Simulation summary

formula; space group; case; functional; remark; result
KBaSrLa3Ca6; I4mm; -; PBEsol; -; "N(E) within ~0.4 eV of E_F 1.457 states/eV per atom; Hill shear modulus 8.54 GPa; aggregate Young's modulus Y (VRH) 21.63 GPa; elastic tensor component C11 31.66 GPa; elastic tensor component C12 3.73 GPa; elastic tensor component C13 13.58 GPa"
LuInS2; P6_3/mmc; -; LC-ωPBE; -; theoretical smallest direct gap 6.434 eV
Ti4Ru4C3N; I4mm; -; HISS; -; N(E) within ~0.4 eV of E_F 0.396 states/eV per atom
Ta3W; Fm-3m; on the lattice of V3W; LDA; without LO-TO splitting; highest-frequency Γ mode without LO–TO splitting 271 cm^-1
BaCaPdGa; R3m; -; PET-OMAD-S (machine-learned potential); -; min. optical phonon freq. at Γ (imag. as negative) 55.80 cm^-1
CrZnAl2; I-4m2; -; PET-OMat-S (machine-learned potential); -; mean atomic volume 14 Å^3/atom
CdZnSeTe; I2_12_12_1; at 8 GPa; HSE06; -; theoretical band-gap energy 1.9 eV
Rb2HOCl; P21/m; -; optPBE-vdW; -; electron band mass 0.43 m_0